Task: estimate the transition-state theory on ωB97M-V//r²SCAN+rVV10 result for the reaction O-H* + Hf(NEtMe)4 → O-Hf(NEtMe)3* + HNEtMe (Hf(NEtMe)4 = tetrakis(ethylmethylamido)hafnium) at a full inhibitor layer of ethanol (bound by EtOH + OH* → C2H5O* + H2O; 5.9 per nm²), less one molecule per cell, on non-crystalline HfO2 with 6.7 surface OH groups per square nanometer (cell footprint 1.19 nm², gas pressure set to 10 Pa) (remark: not checked against measurements; crowded by its periodic images; one patch of a glass that a learned potential made; with estimated vibrations).
Answer: log10 of the forward rate constant from the adsorbed state (s⁻¹) at 250 °C -11.4

Task: estimate the optB88-vdW//r²SCAN+rVV10 result for the reaction [C2H5O]* + MoO2Cl2 → Cl* + [C2H5O]MoO2Cl at a full inhibitor layer of ethanol (bound by EtOH + OH* → C2H5O* + H2O; 3.4 per nm²), less one molecule per cell, on amorphous MoO3 with 4.1 OH per nm² (a model of molybdenum's native oxide) (1.46 nm² cell) (remark: not checked against measurements; one patch of a glass that a learned potential made).
Answer: reaction energy from the separated reactants to the separated products 0.27 eV

Task: estimate the HSE06-D3(BJ)//r²SCAN+rVV10 result for the reaction Cl* + PH2(tBu) → PH(tBu)* + HCl (PH2(tBu) = (tert-butyl)phosphine) on Si0.5Ge0.5(100)-2×1 surface with one chlorine atom bonded to each end of every dimer (A = 1.22 nm² per cell) (remark: not checked against measurements; one random arrangement of the alloy; the gaseous product is hardly bound there).
Answer: energy of the adsorbed products relative to the separated reactants 0.24 eV

Task: estimate the HSE06-D3(BJ)//r²SCAN+rVV10 result for bis(acetylacetonato)dicarbonylruthenium adsorbed on wurtzite CoO(0001) with 5.7 bridging OH per nm² (a model of cobalt's native oxide) (1.40 nm² cell) (remark: not checked against measurements; a lower, reacted state exists).
Answer: energy change on adsorption of the intact molecule (negative if bound) -1.03 eV

Task: estimate the transition-state theory on rev-vdW-DF2//r²SCAN+rVV10 result for dichlorobis(cyclopentadienyl)hafnium adsorbed on a full inhibitor layer of butanethiol (bound by BuSH → C4H9S* + ½ H2; 6.1 per nm²), less one molecule per cell, on bare tungsten(110) (cell footprint 1.48 nm², gas pressure set to 10 Pa) (remark: not checked against measurements; the reference layer relaxed to a lower form; with estimated vibrations).
Answer: log10 of the fractional coverage of physisorbed or chemisorbed intact molecules in equilibrium with the gas at 250 °C, not counting reactions -9.3

Q: What does RPBE//r²SCAN+rVV10 give for the reaction RuO4 → RuO3* + O* on bare Cu(110) (1.08 nm² cell) (remark: r2SCAN+rVV10 missed its lab check on barriers)?
A: The ΔE‡ (from the adsorbed state) is 0.24 eV and the apparent barrier (transition state vs. separated reactants) is -1.38 eV.

Task: estimate the r²SCAN+rVV10 result for the reaction Si-H* + MoCl5 → Si-Cl* + MoHCl4 on (0001) surface of β-Si3N4 bearing 6.0 Si-H bonds and 6.0 NH groups per square nanometer (A = 1.50 nm² per cell).
Answer: transition-state Bader charge of the reacting Si atom 3.06 e, transition-state Bader charge of the reacting H atom -0.27 e, transition-state Bader charge of the reacting Mo atom 1.95 e and transition-state Bader charge of the reacting Cl atom -0.63 e

Q: What does optB88-vdW//r²SCAN+rVV10 give for the reaction HfCp(NMe2)3 → Hf(C5H5)(NMe2)2* + NMe2* (HfCp(NMe2)3 = (cyclopentadienyl)tris(dimethylamido)hafnium) on H-terminated Ru(0001) with one H atom in every fcc hollow (A = 1.01 nm² per cell) (remark: r2SCAN+rVV10 missed its lab check on barriers; a lower, reacted state exists; an approximate top, which may be no true saddle; crowded by its periodic images)?
A: The ΔE‡ (from the adsorbed state) is 1.54 eV.